[HSE06//r²SCAN+rVV10] AlN (101̄0) surface, bare before adsorption, with 6.5 × 10¹⁴ F atoms/cm² adsorbed, reaction 1/2 F2(g) → F(surface), periodic surface cell, 0.93 nm² in area (remark: not checked against measurements; a rebuilt layer, which a real surface needn't reach): avg. reaction energy, initial coverage 4.3 nm⁻², final coverage as stated = -5.32 eV
[HSE06//r²SCAN+rVV10] rutile SnO₂(110) with 14.0 H/nm² adsorbed on the clean surface, reaction H(g) → H(surface), periodic surface cell, 1.29 nm² in area (remark: not checked against measurements; a rebuilt layer, which a real surface needn't reach; electrons probably enter the slab's conduction band, so it's sensitive to the cell and method; sensitive to the slab's thickness): integral reaction energy at this coverage, averaged from zero coverage = -2.77 eV
[RPBE//r²SCAN+rVV10] initially unpassivated iridium (111) surface with oxygen adsorbed to an areal density of 1.3 atoms/nm², reaction H2O(g) → O(surface) + H2(g), periodic surface cell, 0.76 nm² in area (remark: r2SCAN+rVV10 missed its lab check): integral reaction energy at this coverage, averaged from zero coverage = 0.90 eV
[HSE06//r²SCAN+rVV10] initially bare GaAs(110), after adsorbing 3.0 Br per nm², reaction Br(g) → Br(surface), 1.35 nm² cell (remark: r2SCAN+rVV10 missed its lab check on metals; a rebuilt layer, which a real surface needn't reach): integral reaction energy at this coverage, averaged from zero coverage = -2.63 eV
[r²SCAN+rVV10] Cl-substituted anatase TiO₂(001), with 3.1 O/nm² of the initially bare surface replaced by 2 Cl per O, reaction O(surface) + 2 HCl(g) → 2 Cl(surface) + H2O(g), periodic surface cell, 1.28 nm² in area (remark: not checked against measurements; a rebuilt layer, which a real surface needn't reach; the starting surface has a lower form): avg. reaction energy, initial coverage 1.6 nm⁻², final coverage as stated = -0.96 eV
[RPBE//r²SCAN+rVV10] tetragonal SrTiO₃(001) with SrO termination, initially bare, after exchange of 2.5 O/nm², each for 2 F, reaction O(surface) + F2(g) → 2 F(surface) + 1/2 O2(g), periodic surface cell, 1.21 nm² in area (remark: not checked against measurements): integral reaction energy at this coverage, averaged from zero coverage = -5.49 eV
[rev-vdW-DF2//r²SCAN+rVV10] initially unpassivated ruthenium (101̄0) surface with fluorine adsorbed to an areal density of 8.7 atoms/nm², reaction F(g) → F(surface), periodic surface cell, 0.92 nm² in area (remark: r2SCAN+rVV10 missed its lab check; its electronic state is in doubt; r2SCAN+rVV10's magnetism here may be an artefact): integral reaction energy at this coverage, averaged from zero coverage = -4.31 eV
[RPBE//r²SCAN+rVV10] initially bare Si-Co-Si-trilayer-terminated CoSi₂(111) after adsorption of 12.8 O per nm², reaction O(g) → O(surface), periodic surface cell, 1.10 nm² in area (remark: not checked against measurements; a rebuilt layer, which a real surface needn't reach): integral reaction energy at this coverage, averaged from zero coverage = -6.42 eV